crystal	space group	system	method	result
triclinic KMgH₉C₂O₁₀	P1̄	point defect V_H[0] (site 4 of 5), 46-atom supercell	HSE06	calculated largest eigenvalue gap in the neighborhood of the Fermi level 4.448 eV; calculated energy gap between occupied and unoccupied states 2.175 eV; total spin moment per cell 1 Bohr magnetons; maximum site-projected spin moment 0.432 Bohr magnetons
hexagonal TiPdSi	P6̄2m	-	MS-B86bl	near-Fermi-level density of states (DOS, window half-width ≈ 0.2 eV) 0.524 states/eV per atom
B4 zinc oxide	-	point defect Pt_Zn, 1 out of 18	PBEsol	ΔE_sub 5.36 eV
tetragonal Y₃Au₂Zn	P4/mmm	(110) slab, 7.5 Å thick film	HSEsol	E_vac − EF 3.48 eV
monoclinic In₂Ga₂ZnCuO₈	Pm	-	r²SCAN	D_calc 6.359 g/cm^3; average nearest-neighbor distance 1.973 Å; cell length a 5.818 Å; b 3.363 Å; length of lattice vector c 8.570 Å; lattice parameter β (conventional cell) 102.9 deg
PtPdZn4	-	(100) film, about 8 Å thick (on the ordered crystal's own axes), with Mg for the outermost Zn	PBEsol	E_vac − EF 3.11 eV
cubic Rb₂LiLuCl₆	Fm3̄m	point defect V_Cl[0], 40-atom supercell	RS-DDH	calculated largest eigenvalue gap in the neighborhood of the Fermi level 4.806 eV; calculated energy gap between occupied and unoccupied states 2.713 eV; total spin moment per cell 1 Bohr magnetons; maximum site-projected spin moment 0.109 Bohr magnetons
BaNiGe	Cmce	(001) surface, 7.7 Å film	PBEsol	E_vac − EF 4.05 eV
Sr2RuRhGe2	P-4m2	neutral Ru vacancy, 24-atom cell	r2SCAN+D3(BJ)-ATM	near-Fermi-level density of states (DOS, window half-width ≈ 0.4 eV) 0.531 states/eV per atom
trigonal Sc₂HfIr₂	P3̄m1	(112̄0) slab, 4.5 Å thick film	PBEsol	E_vac − EF 3.60 eV
Ba2NiP	R3m	-	vdW-DF-cx	near-Fermi-level density of states (DOS, window half-width ≈ 0.4 eV) 0.601 states/eV per atom
tetragonal Na₂SrCoO₄	I4̄	(100) slab, 11.4 Å thick film	r2SCAN+rVV10	E_vac − E_CBM 4.76 eV
cubic Ra₂CaSeO₆	Fm3̄m	-	HSE12s	calculated largest eigenvalue gap in the neighborhood of the Fermi level 4.223 eV; calculated energy gap between occupied and unoccupied states 4.223 eV
Sb2S2Se	C2/m	P substituting for S (3-fold site), 1 in 12	LDA	ΔE_sub 1.24 eV
orthorhombic CrZn₇Ir	Imm2	-	SevenNet-0 (machine-learned potential)	isotropic aggregate VS 0.877 km s⁻¹; elastic-constant Debye temperature TD 122.6 K
cubic Ta₃Ru	Fm3̄m	point defect V_Ta[0] (next to 4 Ru and 4 Ta), 32-atom supercell	HSE06	near-Fermi-level density of states (DOS, window half-width ≈ 0.4 eV) 0.609 states/eV per atom